Compound, Symmetry, Functional, Remark, Result
GdPt7Pb2, I4/mmm, DFT (r2SCAN), the magnetic order is undecided, maximum local moment m_max 6.98 Bohr magnetons; μ0M 0.00 T; spin polarization ratio at the Fermi energy (absolute value) 0.0 %; magnetic energy difference ΔE = E_other − EFM (lowest-energy other order) -2 meV per magnetic atom
Pt3Ge/Os/Ir(111) under −2% strain at 150 °C, -, VASP (RPBE), -, center of the d band -2.79 eV; lowest second-layer exchange energy 0.99 eV; adsorption energy of CO -0.820 eV; metal–CO stretching frequency for on-top CO 464 cm-1
nickel monoaluminide (NiAl), P213, DFT (r2SCAN), -, net spin moment 0.00 μ_B/atom
rock-salt zirconium monoarsenide(110) surface, -, RPBE, -, DFT (RPBE) adsorption energy for H* -0.66 eV